Simulation summary

film of Ca (111) on Li₂CeN₂ (0001)
functional: r2SCAN+rVV10
remark: this method failed a lab check: work of separation
work of separation W_sep: 0.34 J/m^2

NiAl (110) bonded to TaB (101)
functional: r2SCAN+rVV10
work of separation W_sep: 3.57 J/m^2
interfacial work of adhesion (bounded above by 2γ of the metal): 3.57 J/m^2
wetting angle: 38 degrees
interfacial distance: 1.65 Å

film of Ge₂Sb₂Te₅ (0001) on GaSb (111)A
functional: r2SCAN+rVV10
work of separation W_sep: 0.47 J/m^2
minimum interfacial distance: 2.87 Å
interface dipole: 0.21 eV

film of Ge (111) on Y₂SiO₅ (101̄)
functional: r2SCAN+rVV10
work of separation W_sep: 1.05 J/m^2
minimum interfacial distance: 1.89 Å
interface dipole: 1.12 eV